Simulation summary

Calculations on a regular Al atom (as a self-trapping site) near the interface of amorphous Al2O3 on amorphous InGaZn4O7 (3.7 Å deep in the a-Al2O3 layer measured from interface 2, bonded to 4 O) with HSE06 (remark: one site in one model; shallow levels aren't counted) yield a Fermi-level-independent charge state in the band gap of amorphous InGaZn4O7 of 0.00 e. With r2SCAN, we obtain for interstitial Ga near the a-HfO2/a-InGaZn4O7 interface (6.8 Å into the amorphous InGaZn4O7 from interface 1, bonded to 5 O at charge +3) (remark: one site in one model; shallow levels aren't counted; includes a wider rearrangement of the stack; the defect moves or rebonds away from this site) a Fermi-level-independent charge state in the band gap of amorphous InGaZn4O7 of 3 e.